Crystal & Space group & Case & Theory & Remark & Result \\
\hline
InGaSeTe & R3m & -3% biaxial strain in (0001), no Poisson relaxation & SevenNet-0+D3(BJ) (machine-learned potential) & - & lowest zone-centre optic mode frequency (negative when imaginary) 27.68 1/cm \\
Mg$_{2}$CdZn$_{2}$Te$_{5}$ & Imm2 & +1.5% isotropic strain within the (010) plane & PBE0+D3(BJ)-ATM & - & theoretical band-gap energy 2.77 eV \\
SnSi7 & P-4m2 & - & GFN1-xTB (tight binding) & - & C$_{44}$ 45.29 GPa; Poisson's ratio (Hill) 0.294; Vickers hardness predicted by an empirical model 5.881 GPa; v$_{L}$ (polycrystal) 6.858 km/s; polycrystalline transverse sound velocity 3.703 km/s; Debye temperature from elastic constants 432.4 K \\
HfZr3O8 & I-42m & - & DFT (r2SCAN) & doubtful & directionally averaged hole effective mass (harmonic mean) 1.630 m₀ \\